r2SCAN + Landauer transport predicts that Cl at the Σ13 (510)[001] symmetric tilt grain boundary in bcc Mo (substituting for Mo, 1.32 solute atoms per nm²) (remark: this method missed its lab check on pure metals' clean boundaries; may not be converged) has a specific resistance added to the clean boundary's of 0.172 fΩ m², a specific resistance of 0.760 fΩ m², a mean electron reflection probability of 48.4 % and a Landauer conductance per area of 0.6365 ×10¹⁵ S/m².
LAK + Landauer transport predicts that an O atom in an interstitial site of the asymmetric 77° (9 -5 -4 -3)/(-3 8 -5 -7) GB in hcp Ru (site 85 of 116, sorted from most to least stable with an ML potential, 1.09 solute atoms nm⁻²) (remark: the same calculation in r2SCAN missed its lab check on pure metals' clean boundaries; may depend on the cell's size) has a specific resistance added to the clean boundary's of 0.127 fΩ m², a specific resistance of 0.839 fΩ m², a mean electron reflection probability (incident from the (9 -5 -4 -3) grain) of 55.5 %, a mean electron reflection probability (incident from the (-3 8 -5 -7) grain) of 58.9 % and a Landauer conductance per area of 0.6818 ×10¹⁵ S/m².
PBEsol + Landauer transport predicts that Cl at the Σ17 (410)[001] symmetric tilt grain boundary in fcc Cu (taking the place of copper atoms, 1.26 solute atoms per square nanometre) (remark: the same calculation in r2SCAN missed its lab check on pure metals' clean boundaries; may not be converged) has a specific resistance added to the clean boundary's of 0.172 fΩ m², a specific resistance of 0.300 fΩ m², a mean electron reflection probability of 25.5 % and a Landauer conductance per area of 0.8488 ×10¹⁵ S/m².